Simulation summary

orthorhombic Ba3 O8 Sr1 Zr2 (space group Amm2) (under uniaxial strain of -1.5% in the [001] direction) was studied in GLLB-SC (remark: doubtful), where its harmonic mean of the directional hole effective masses equals 2.035 m0.